Simulation summary

the Mn₃Co (0001) surface (P6₃/mmc) (3.9 Å film) was studied in DFT (PBEsol), where its work function equals 5.11 eV.

the BaPdZnSb₂ (110) surface (P4/nmm) (4.8 Å film) was studied in PET-MAD-S 1.6 (machine-learned potential), where its surface energy equals 0.62 J/m2.

Within rVV10, an isolated sheet of WMoSSe₃ (Pmc2₁) (1 layer) is found to have a formation energy of -0.54 eV/atom.

Within r2SCAN+D3(BJ), TaMo₄S₆Se₄ (Cm) is found to have a density of states within about 0.4 eV of the Fermi level of 0.231 states/eV per atom.

N_C (site 3 of 4) in disilicon carbide (Cm) (8.33% N) was studied in GFN1-xTB (tight binding), where its density of states within about 0.4 eV of the Fermi level equals 0.210 states/eV per atom.

An isolated sheet of SbTeBr (P3m1) (2 layers) was studied in r2SCAN+D3(BJ), where its cleavage energy equals 0.34 J/m2.

In experiments on TaS2 (R-3m), a = 3.32 Å (γ, C19 type, X-ray diffraction). Within r2SCAN+rVV10, tantalum disulphide (R3̄m) is found to have a lattice constant a of 3.365 Å and a lattice constant c of 36.20 Å.

N substituting for C (next to 6 Ta) in Ta4VC5 (I4/mmm) (1 in 25) was studied in DFT (PBEsol), where its density of states within about 0.4 eV of the Fermi level equals 0.411 states/eV per atom.

Ti substituting for Ta in TaWMoP3 (R3) (1 in 4) was studied in r2SCAN meta-GGA, where its density of states within about 0.4 eV of the Fermi level equals 0.444 states/eV per atom.

the IrSbS (100) surface (Pca2₁) (6.0 Å film) was studied in evGW0@PBEsol, where its calculated smallest direct gap equals 1.175 eV.

Within AM05, neutral Sb_Pt in PtSiSb (Pbca) (24-atom cell, from the pure elements) (remark: doubtful: it includes the strain energy of another functional's geometry) is found to have a formation energy of 3.87 eV.

Neutral Vac_In (site 4 of 5) in Ba₂AgIn₇ (P4̄m2) (30-atom cell) was studied in r2SCAN meta-GGA (remark: doubtful: a label or description may not fit the structure that was computed), where its density of states within about 0.4 eV of the Fermi level equals 0.407 states/eV per atom.